crystal & space group & functional & energy of formation [eV/atom] & measured \\
\hline
VCrO4 & I41md & r2SCAN & -2.5 & - \\
Fe3Li4O7 & C2/m & r2SCAN+U & -1.8 & - \\
AlCdCsTe3 & P2221 & r2SCAN & -0.8 & - \\
RuLiF6 & R-3 & r2SCAN+rVV10 & -2.4 & - \\
LiH4BO4 & C2 & vdW-DF-cx & -1.6 & LiH4BO4 (Pbca): formation enthalpy = -1627.5 kJ/mol \\
NiVB2 & Pmma & PBE & -0.5 & - \\
Ti5Sc2B6N4 & R-3m & PBE & -1.4 & - \\
Br & Pm-3n & r2SCAN+D3 & 0.5 & - \\
cubic CoO & Fm-3m & r2SCAN+rVV10 & -1.1 & formation enthalpy = -237.9 kJ/mol \\
BeLiAs & R3m & r2SCAN & -0.5 & - \\
CeTe2 & P4/nmm & PBE & -1.2 & - \\
CsTaI6 & P-31c & r2SCAN+rVV10 & -0.8 & - \\